First-principles data

At the HSE06 level, a neutral N vacancy defect (site 2 of 6) in Ga3AlN3P (P3m1, No. 156) (pure-element reservoirs, 48-atom supercell) (remark: doubtful: it includes the strain energy of another functional's geometry) shows a formation energy E_f of 5.70 eV.
At the LDA level, a neutral Ir vacancy defect (site 3 of 3) in calcium iridium zinc germanide Ca2Ir4ZnGe3 (P-4m2, No. 115) (pure-element reservoirs, 30-atom supercell) (remark: doubtful: it includes the strain energy of another functional's geometry) shows a formation energy E_f of 0.97 eV.
At the r2SCAN level, a neutral As vacancy defect (site 1 of 2) in In7P2As2Sb3 (P1, No. 1) (pure-element reservoirs, 28-atom supercell) shows a formation energy E_f of 2.79 eV.
At the HSE06 level, a neutral Ni vacancy defect in W-Ru-Ni compound WRu2Ni (P4/mmm, No. 123) (pure-element reservoirs, 32-atom supercell) (remark: doubtful: it includes the strain energy of another functional's geometry) shows a formation energy E_f of 3.36 eV.
At the GAM level, a neutral Ta vacancy defect (8-fold site) in Ta-Mo compound Ta4Mo3 (I4/mmm, No. 139) (35-atom supercell, Mo-rich conditions) (remark: doubtful: it includes the strain energy of another functional's geometry) shows a formation energy E_f of 6.01 eV.
According to HSE06, a neutral O vacancy (next to 2 Zn) in CdZnO2 (Cmmm) (32-atom cell, from the pure elements) (remark: doubtful: it includes the strain energy of another functional's geometry) has a formation energy E_f of 3.23 eV.
At the HSE06 level, a neutral O vacancy defect (site 2 of 4) in AgNiSO4F (P-1, No. 2) (pure-element reservoirs, 32-atom supercell) (remark: doubtful) shows a formation energy E_f of 2.73 eV.
According to LDA, a neutral Si vacancy defect in GeSi4C4Sn (I-4, No. 82) (pure-element reservoirs, 40-atom supercell) (remark: doubtful: it includes the strain energy of another functional's geometry) has a formation energy E_f of 3.87 eV.
At the MACE-MPA-0 (machine-learned potential) level, a neutral B vacancy defect in chromium cobalt boride CrCoB (Fmmm, No. 69) (pure-element reservoirs, 36-atom supercell) shows a formation energy E_f of 1.77 eV.
According to r2SCAN+rVV10, neutral interstitial F in cesium cadmium nickel fluoride Cs2CdNiF6 (Fm-3m, No. 225) (pure-element reservoirs, 30-atom supercell) (remark: not the ground state) has a formation energy E_f of 0.90 eV.
According to LDA, a neutral Li interstitial in Ca3STe2 (P-3m1, No. 164) (pure-element reservoirs, 24-atom supercell) (remark: doubtful: it includes the strain energy of another functional's geometry) has a formation energy E_f of 0.22 eV.
At the HSE06+D3(BJ) level, a neutral Ca vacancy defect in calcium lanthanum nitride Ca2LaN2 (R-3m, No. 166) (pure-element reservoirs, 35-atom supercell) (remark: doubtful: it includes the strain energy of another functional's geometry) shows a formation energy E_f of 3.38 eV.
At the PET-MAD-S 1.6 (machine-learned potential) level, a neutral Sc vacancy defect (site 4 of 4) in Sc-Co-Ag compound Sc6CoAg2 (Amm2, No. 38) (pure-element reservoirs, 27-atom supercell) shows a formation energy E_f of 1.64 eV.
At the PET-OMat-S (machine-learned potential) level, a neutral Au vacancy defect in Au-Cu-In compound AuCu2In (I-4m2, No. 119) (pure-element reservoirs, 36-atom supercell) shows a formation energy E_f of 0.92 eV.
According to HSE06, a neutral Ru-on-Mo antisite defect in Mo-Ru-Al compound MoRu4Al3 (I4/mmm, No. 139) (pure-element reservoirs, 32-atom supercell) (remark: doubtful: it includes the strain energy of another functional's geometry) has a formation energy E_f of 2.08 eV.
According to r2SCAN, a neutral vanadium vacancy defect (site 4 of 8) in vanadium iridium cobalt silicide V2IrCoSi2 (Pm, No. 6) (pure-element reservoirs, 48-atom supercell) has a formation energy E_f of 3.03 eV.